AlEt3 adsorbed on amorphous Al2O3 with 7.2 F per nm² (molecular adsorption, coverage 0.90 nm⁻²) was studied in r²SCAN+rVV10 (remark: partly dissociated, with a bond stretched by over 18%; one small patch, and a learned potential made the glass; the surface is metastable, as it has a lower form; a bond of the surface opens), where its distortion energy of the surface on adsorption equals 1.90 eV, its deformation energy of the adsorbate equals 3.27 eV, its E_int between the deformed adsorbate and surface equals -6.84 eV and its E_c^nl contribution to E_ads equals -0.38 eV.

Within r²SCAN+rVV10, CF adsorbed on the fluorinated m-HfO2(-111) surface with a surface F density of 18.3 nm⁻² (molecular adsorption, coverage 0.76 nm⁻²) (remark: the surface is metastable, as it has a lower form; at best metastable, as a reacted form is lower in r2SCAN+rVV10; a bond of the surface opens) is found to have a distortion energy of the surface on adsorption of 2.73 eV, a deformation energy of the adsorbate of 0.01 eV, an E_int between the deformed adsorbate and surface of -3.98 eV, an E_c^nl contribution to E_ads of -0.18 eV, a change in zero-point vibrational energy on adsorption of 0.12 eV and a highest normal-mode wavenumber of the adsorbate in the harmonic approximation of 1346 cm⁻¹.

Within r²SCAN+rVV10, Hf(NEtMe)4 adsorbed on dried amorphous SiO2, with strained, exposed Si and 1.4 free OH per nm² (molecular adsorption, coverage 0.69 nm⁻²) (remark: one small patch, and a learned potential made the glass; the surface is metastable, as it has a lower form; at best metastable, as a reacted form is lower in r2SCAN+rVV10) is found to have a distortion energy of the surface on adsorption of 1.91 eV, a deformation energy of the adsorbate of 1.95 eV, an E_int between the deformed adsorbate and surface of -5.80 eV and an E_c^nl contribution to E_ads of -0.94 eV.

Within r²SCAN+rVV10, CO2/Si(100)-(2×1) with OH and H on opposite ends of each dimer and every OH on the same side of the row (molecular adsorption, coverage 0.85 nm⁻²) (remark: at best metastable, as a reacted form is lower in r2SCAN+rVV10) is found to have a distortion energy of the surface on adsorption of 0.06 eV, a deformation energy of the adsorbate of 0.01 eV, an E_int between the deformed adsorbate and surface of -0.38 eV, an E_c^nl contribution to E_ads of -0.13 eV, a change in zero-point vibrational energy on adsorption of 0.02 eV and a highest normal-mode wavenumber of the adsorbate in the harmonic approximation of 2408 cm⁻¹.

Within r²SCAN+rVV10, N2H4 on a TiN(111) slab whose next N layer is fully exchanged for O (molecular adsorption, coverage 1.08 nm⁻²) (remark: an idealized termination) is found to have a distortion energy of the surface on adsorption of 0.64 eV, a deformation energy of the adsorbate of 0.15 eV, an E_int between the deformed adsorbate and surface of -1.78 eV, an E_c^nl contribution to E_ads of -0.21 eV, a change in zero-point vibrational energy on adsorption of 0.11 eV and a highest normal-mode wavenumber of the adsorbate in the harmonic approximation of 3524 cm⁻¹.

aniline adsorbed on bare anatase TiO2(101) (molecular adsorption, coverage 0.86 nm⁻²) was studied in r²SCAN+rVV10, where its distortion energy of the surface on adsorption equals 0.24 eV, its deformation energy of the adsorbate equals 0.04 eV, its E_int between the deformed adsorbate and surface equals -1.74 eV and its E_c^nl contribution to E_ads equals -0.43 eV.

MeOH adsorbed on Co(0001), with a full layer of H in fcc hollows (molecular adsorption, coverage 1.19 nm⁻²) was studied in r²SCAN+rVV10, where its distortion energy of the surface on adsorption equals 0.01 eV, its deformation energy of the adsorbate equals 0.00 eV, its E_int between the deformed adsorbate and surface equals -0.28 eV, its E_c^nl contribution to E_ads equals -0.17 eV, its change in zero-point vibrational energy on adsorption equals 0.02 eV and its highest normal-mode wavenumber of the adsorbate in the harmonic approximation equals 3794 cm⁻¹.

PhSH adsorbed on diamond(100)-(2×1), with one H on each dimer atom (molecular adsorption, coverage 0.99 nm⁻²) was studied in r²SCAN+rVV10, where its distortion energy of the surface on adsorption equals 0.00 eV, its deformation energy of the adsorbate equals 0.00 eV, its E_int between the deformed adsorbate and surface equals -0.52 eV and its E_c^nl contribution to E_ads equals -0.40 eV.

SiCl4 adsorbed on bare Cu(100) (coverage 0.99 per nm², intact) was studied in r²SCAN+rVV10 (remark: at best metastable, as a reacted form is lower in r2SCAN+rVV10), where its distortion energy of the surface on adsorption equals 0.00 eV, its deformation energy of the adsorbate equals 0.00 eV, its E_int between the deformed adsorbate and surface equals -0.56 eV, its E_c^nl contribution to E_ads equals -0.38 eV, its change in zero-point vibrational energy on adsorption equals 0.00 eV and its highest normal-mode wavenumber of the adsorbate in the harmonic approximation equals 616 cm⁻¹.

Within r²SCAN+rVV10, HCl on the wurtzite ZnO(10-10) facet, hydroxylated with 3.0 terminal and 3.0 bridging OH per nm² and carrying 3.0 H2O per nm² (molecular adsorption, coverage 0.75 nm⁻²) (remark: at best metastable, as a reacted form is lower in r2SCAN+rVV10) is found to have a distortion energy of the surface on adsorption of 0.09 eV, a deformation energy of the adsorbate of 0.06 eV, an E_int between the deformed adsorbate and surface of -0.64 eV, an E_c^nl contribution to E_ads of -0.12 eV, a change in zero-point vibrational energy on adsorption of 0.05 eV and a highest normal-mode wavenumber of the adsorbate in the harmonic approximation of 2100 cm⁻¹.

CF4 on θ = 0.5 ML O (threefold hollows, 2×1) on Mo(110) (molecular adsorption, coverage 0.89 nm⁻²) was studied in r²SCAN+rVV10, where its distortion energy of the surface on adsorption equals 0.00 eV, its deformation energy of the adsorbate equals 0.00 eV, its E_int between the deformed adsorbate and surface equals -0.27 eV, its E_c^nl contribution to E_ads equals -0.20 eV, its change in zero-point vibrational energy on adsorption equals 0.01 eV and its highest normal-mode wavenumber of the adsorbate in the harmonic approximation equals 1253 cm⁻¹.

Within r²SCAN+rVV10, TiCl4 adsorbed on Ru(0001), with a quarter layer of O in hcp hollows (2×2) (coverage 0.99 per nm², intact) (remark: partly dissociated, with a bond stretched by over 18%; at best metastable, as a reacted form is lower in r2SCAN+rVV10; a bond of the surface opens) is found to have a distortion energy of the surface on adsorption of 2.74 eV, a deformation energy of the adsorbate of 3.54 eV, an E_int between the deformed adsorbate and surface of -9.15 eV, an E_c^nl contribution to E_ads of -0.78 eV, a change in zero-point vibrational energy on adsorption of 0.02 eV and a highest normal-mode wavenumber of the adsorbate in the harmonic approximation of 785 cm⁻¹.

Hf(NEtMe)4 adsorbed on a free monolayer of MoS2 (molecular adsorption, coverage 0.72 nm⁻²) was studied in r²SCAN+rVV10, where its distortion energy of the surface on adsorption equals 0.00 eV, its deformation energy of the adsorbate equals 0.06 eV, its E_int between the deformed adsorbate and surface equals -0.91 eV and its E_c^nl contribution to E_ads equals -0.73 eV.

Within r²SCAN+rVV10, HF adsorbed on hydroxylated monoclinic ZrO2(-111), with 4.5 bridging OH per nm² (coverage 0.75 per nm², intact) (remark: at best metastable, as a reacted form is lower in r2SCAN+rVV10) is found to have a distortion energy of the surface on adsorption of 0.52 eV, a deformation energy of the adsorbate of 0.54 eV, an E_int between the deformed adsorbate and surface of -2.05 eV, an E_c^nl contribution to E_ads of -0.11 eV, a change in zero-point vibrational energy on adsorption of 0.05 eV and a highest normal-mode wavenumber of the adsorbate in the harmonic approximation of 1492 cm⁻¹.

Within r²SCAN+rVV10, C2H6 on an initially clean (111) surface of Cu2O (molecular adsorption, coverage 0.81 nm⁻²) is found to have a distortion energy of the surface on adsorption of 0.18 eV, a deformation energy of the adsorbate of 0.06 eV, an E_int between the deformed adsorbate and surface of -0.73 eV and an E_c^nl contribution to E_ads of -0.22 eV.

Within r²SCAN+rVV10, β-phase Si3N4(0001) with 6.0 NH2 and 6.0 NH per square nanometre and Si2Cl6 adsorbed on it (molecular adsorption, coverage 0.67 nm⁻²) is found to have a distortion energy of the surface on adsorption of 1.08 eV, a deformation energy of the adsorbate of 2.90 eV, an E_int between the deformed adsorbate and surface of -4.76 eV and an E_c^nl contribution to E_ads of -0.58 eV.